DFT results

IrCo₃ (Pmmm) by DFT (r2SCAN) => Ir magnetic moment 0.85 Bohr magnetons
W₂AmFrO₈ (P-1) by r²SCAN+U => Am magnetic moment 5.44 Bohr magnetons
CaNiSiO₄·H₂O (Cc) by r²SCAN+U => Ni magnetic moment 1.66 Bohr magnetons
NaCrO₅P (C2/c) by r²SCAN+U => Cr magnetic moment 1.77 Bohr magnetons
Ce2UO6 (P-3m1) by r²SCAN+U => Ce magnetic moment 0.50 Bohr magnetons, U magnetic moment 0.89 Bohr magnetons
Ir₂RhCo₂ (P-3m1) by DFT (r2SCAN) => Co magnetic moment 2.04 Bohr magnetons, Rh magnetic moment -0.17 Bohr magnetons, Ir magnetic moment 0.15 Bohr magnetons
IrAlNiO₆ (P-31c) by r²SCAN+U => Ni magnetic moment 1.61 Bohr magnetons, Ir magnetic moment -0.72 Bohr magnetons, O magnetic moment -0.08 Bohr magnetons
Ni(BF4)2 (C2/c) by r²SCAN+U+rVV10 => Ni magnetic moment 1.76 Bohr magnetons